First-principles data

At the rev-vdW-DF2 level, CF3C(O)CC(O)CF(O)O* dissociation into CF3C(O)CCO* and OCFO* on Cu(111) (remark: this method missed its lab check) shows an ETS − EIS, with the adsorbed reactant as initial state of 0.50 eV.
At the r2SCAN level, an H at an O vacancy site in amorphous In Si oxide with In and Si in the atomic ratio 5:1 (charge +1, with H bonded to In at 1.81 Å, In at 2.16 Å, and 2.82 Å from the nearest O) (remark: a learned potential made the glass; this method's wavenumbers just missed their lab check) shows a highest-frequency H vibrational mode (harmonic) of 1452 cm⁻¹ and a net charge on H by Bader partitioning of -0.43 e.
According to HSE06 on r2SCAN+rVV10 geometries, a van der Waals stack of 6 MoSe2 monolayers arranged as AbA/BcB/AbA/BcB/AbA/BcB (sites lettered from the bottom, anions in capitals) (remark: not checked against measurements) has a VBM at Γ relative to the vacuum level above of -5.435 eV, a share of the VBM partial charge density in layer 1 from the bottom of 3 %, a share of the VBM partial charge density in layer 2 from the bottom of 18 %, a share of the VBM partial charge density in layer 3 from the bottom of 29 %, a share of the VBM partial charge density in layer 4 from the bottom of 31 % and a share of the VBM partial charge density in layer 5 from the bottom of 16 %.
At the PBE0-D3(BJ)//ωB97X-D3(BJ) level, the gas-phase dissociative electron attachment e⁻ + GeCl4(NMe3) → GeCl3(NMe3) + Cl⁻ (remark: not checked against measurements) shows a thermochemical threshold at 0 K of -0.36 eV.
At the ωB97M-V//ωB97X-D3(BJ) level, gaseous MoBr2(CO) (name: dibromo(carbonyl)molybdenum) shows a multiplicity of the electronic ground state of 5.
At the r2SCAN level, S on O's site next to interstitial H in α-quartz SiO2 (P3221) (charge -1, C1 symmetry, atom: the defect's H, with 1 Si as neighbours) shows a single-atom spring constant k_max along the stiffest direction with all other atoms clamped of 18.0 eV/Å², a middle eigenvalue of the on-site force-constant matrix with all other atoms held fixed of 4.70 eV/Å², an on-site force constant along the softest direction (all other atoms fixed) of 4.11 eV/Å² and a harmonic zero-point energy difference (H minus D) of 78 meV.
At the B2GP-PLYP-D3(BJ)//ωB97X-D3(BJ) level, the gas-phase dissociative ionization e⁻ + SnH2(py) → SnH2⁺ (as loosely held pieces) + pyridine + 2 e⁻ (py: pyridine) (remark: not checked against measurements) shows a thermochemical threshold at 0 K of 8.61 eV.
According to transition-state theory on HSE06-D3(BJ)//r2SCAN+rVV10, the reaction Si-H* + AlMe2Cl → Si-AlMeCl* + CH4 (ligand exchange on a hydrogen-ended surface) on (2×1) dimer reconstruction of silicon (100) bearing one chemisorbed hydrogen atom on each dimer atom (1.18 nm² cell) (remark: not checked against measurements) has a log10 k for the surface reaction of the adsorbed reactant (k in s⁻¹, 300 °C) of 1.9 and a log10 k for the surface reaction of the adsorbed reactant (k in s⁻¹, 400 °C) of 3.4.
At the rev-vdW-DF2//r2SCAN+rVV10 level, the removal of one surface atom as InF3(g) on (111)-oriented bixbyite In2O3 fluorinated to 3.4 bridging F per nm² and then covered with 4.5 adsorbed HF per nm² (1.78 nm² cell) (remark: not checked against measurements; a rebuilt layer, which a real surface needn't reach; an upper bound) shows a removal energy at the easiest site found, with any ligands taken from the surface of 3.69 eV.
According to binary-encounter-Bethe (BEB) theory on Hartree-Fock orbitals with an ωB97M-V threshold, gaseous Ti(NH2)4 (name: tetraamidotitanium) (remark: not checked against measurements; Hartree-Fock's electronic state may differ from DFT's) has a total EI cross section (10 eV) of 0.291 Å², a total EI cross section (12 eV) of 1.13 Å², a total EI cross section (15 eV) of 2.61 Å², a total EI cross section (20 eV) of 5.59 Å², a total EI cross section (30 eV) of 9.82 Å² and a total EI cross section (50 eV) of 13.4 Å².
According to CCSD(T)//ωB97X-D3(BJ), the gas-phase dissociative electron attachment e⁻ + GeMe3(SiH3) → GeMe3⁻ + SiH3 (remark: not checked against measurements) has a thermochemical threshold at 0 K of 1.92 eV.
At the RPBE//rev-vdW-DF2 level, the decomposition of surface-bound CH3CHOH to surface-bound CH2CHOH and hydrogen adatom on Ir(111) (remark: not checked against measurements) shows a ΔEr (each adsorbed species calculated separately) of 0.01 eV.
According to r2SCAN+rVV10//rev-vdW-DF2, Rh(C2H4)2Cp adsorbed on Rh(111) precovered with 10.2 O per nm² (1.57 nm² cell) (remark: the same calculation in rev-vdW-DF2 missed its lab check on clean surfaces; the slab's lower magnetic state isn't used; it binds differently on the clean surface) has an E_ads − E_ads(clean surface), positive if weaker of 0.37 eV.
At the r2SCAN level, an O atom (bonded to 1 In and 2 Ga; 3.02 Å from the defect) at an O vacancy holding one H (charge +1; as H on metal; the missing O was bonded to 1 In and 2 Ga; nearest metals Ga at 1.8 Å, In at 2.0 Å, Ga at 2.7 Å, Ga at 3.0 Å and In at 3.2 Å) in amorphous oxide of In and Ga in the atomic ratio 1:1 (remark: not checked against measurements; a learned potential made the glass; without the cell's charged background, about 0.2 eV higher per unit of positive charge; with the core hole its sign may differ) shows an initial-state O 1s binding energy relative to the average for oxygen in the defect-free film of 0.12 eV and an O 1s binding energy shift in the initial-state approximation, relative to the same atom without the defect of -0.05 eV.
At the r2SCAN+rVV10 level, the reaction MoOCl4 → MoOCl3* + Cl* on clean, unfunctionalized surface of amorphous Al2O3 (1.11 nm² cell) (remark: this method missed its lab check on barriers; one patch of a glass that a learned potential made) shows a transition-state energy relative to the separated reactants of -1.41 eV.
At the r2SCAN+rVV10 level, a rutile cell of 8 TiO2 formula units in which hafnium replaces 1 of the titanium atoms ((001) film at +2% biaxial strain, space group C2) (remark: not checked against measurements) shows an average Ti bond length of 1.956 Å, a shortest Ti bond length of 1.864 Å, an effective coordination number (ECoN) of Ti of 5.6, a largest deviation of Ti from its ideal lattice site of 0.19 Å, an average Hf bond length of 2.071 Å and a shortest Hf bond length of 2.058 Å.
According to PBEsol, N substituting for O in a stack of amorphous Al2O3 sandwiched between TiN(001) electrodes (2.1 Å from the electrode's outer plane at interface 1, at a site bonded to 3 Al + 1 Ti, 8.6×10¹³ per cm²) (remark: one site in one model; includes a wider rearrangement of the stack; only its sign was checked against measurements) has an electron injection barrier shift (positive = EWF increase) of 0.17 eV.
At the LAK on r2SCAN geometries level, an O atom (bonded to 1 In and 4 Zn; 2.73 Å from the defect) at interstitial H (charge -1; as H on metal; nearest metals Zn at 1.7 Å, Zn at 1.7 Å, Zn at 2.9 Å, In at 2.9 Å and Zn at 3.1 Å) in amorphous oxide of In and Zn in the atomic ratio 1:3 (remark: such values missed their lab check; a learned potential made the glass; usually not the lowest form at this charge) shows a C_Q(¹⁷O) of 1.20 MHz.
According to HSE06, interstitial oxygen near the interface between amorphous Al2O3 and the underlying amorphous InGaZnO4 (3.9 Å into the amorphous InGaZnO4 from interface 1, bonded to 1 Ga + 2 O at charge +2, bonded to 1 Ga + 2 In at charge -2) (remark: one site in one model; a metastable level; the glass itself may hold the carrier; this method missed its lab check) has a (0/-1) charge transition level above the a-InGaZnO4 VBM of 1.78 eV, a trap level (0/-1) below EC of a-InGaZnO4 of 0.84 eV, a (0/-1) charge transition level above the a-Al2O3 VBM of 1.35 eV, a trap level (0/-1) below EC of a-Al2O3 of 4.08 eV, a (-1/-2) charge transition level above the a-InGaZnO4 VBM of 1.72 eV and a trap level (-1/-2) below EC of a-InGaZnO4 of 0.90 eV.
According to PBEsol, NiZnSb (F-43m) (remark: not checked against measurements) has a Sharvin conductance per unit area through the (001) plane of 0.762 ×10¹⁵ S/m², a Sharvin conductance per unit area through the (110) plane of 0.750 ×10¹⁵ S/m², a Sharvin conductance per unit area through the (111) plane of 0.788 ×10¹⁵ S/m² and a direction-averaged specific Sharvin conductance of 0.767 ×10¹⁵ S/m².
At the r2SCAN+rVV10 level, a vacuum-separated ZrO2 (111) slab containing 5 cation planes and constructed from the nonpolar orthorhombic structure (space group Pbcn) (indexed on a 5.0 × 5.6 × 5.2 Å cell, with 2 × (O replaced by 2 F) on each face per 48 Å² cell) (remark: not checked against measurements; the Pbcn crystal isn't quite a minimum; the k-mesh can miss a band edge) shows an E_vac − E_VBM averaged over both surfaces of 8.97 eV, an average electron affinity (EA) of the top and bottom surfaces of 3.95 eV and a calculated E_gap (counting any surface states) of 5.02 eV.
At the LAK on r2SCAN geometries level, an O atom (bonded to 1 Ga and 3 Zn; 2.97 Å from the defect) at an O vacancy (charge 0; the missing O was bonded to 2 In and 2 Zn; nearest metals Zn at 1.6 Å, Zn at 1.7 Å, In at 1.9 Å, In at 2.6 Å and Ga at 3.4 Å) in a-In–Ga–Zn–O with cation ratio In:Ga:Zn = 2:1:2 (remark: such values missed their lab check; a learned potential made the glass) shows a C_Q(¹⁷O) of 2.28 MHz.
At the ωB97M-V//ωB97X-D3(BJ) level, gaseous InH2(NHtBu) (name: (tert-butylamido)dihydridoindium) shows a contribution of indium 5p atomic orbitals to the molecular orbital holding the excess electron in the relaxed anion of 56 %, a contribution of indium 5s atomic orbitals to the molecular orbital holding the excess electron in the relaxed anion of 17 %, a contribution of nitrogen 2p atomic orbitals to the molecular orbital holding the excess electron in the relaxed anion of 10 %, a contribution of hydrogen 1s atomic orbitals to the molecular orbital holding the excess electron in the relaxed anion of 10 %, a fraction of the excess-electron orbital not spanned by the occupied free-atom shells at the anion equilibrium geometry of 6 % and a root-mean-square radius of the excess electron's orbital at the optimized anion geometry of 2.2 Å.
At the CCSD(T)//ωB97X-D3(BJ) level, cleavage of the SiHBrI–F bond in gas-phase SiHFBrI (remark: not checked against measurements) shows a bond dissociation energy D_0 of 6.44 eV.